{"formula": "OH-terminated amorphous HfO2 (6.7 OH nm⁻²)", "case": "surface Hf atom (bonded to 6 O, and to O of the adsorbate; 3.1 Å below the adsorbate-free surface's top heavy atom) beside the adsorbed product of the step O-H* + AlMe2(OiPr) → O-AlMe(OiPr)* + CH4, coverage = 0.84/nm2", "xc": "HSE06 ΔSCF on r2SCAN+rVV10 geometries", "remark": "its lab check passed, but had no case like this; one small patch, and a learned potential made the glass; the product may have lower forms; less sure for a transition metal in a compound", "XPS chemical shift of Hf 4f7/2 from the substrate component [eV]": 0.61}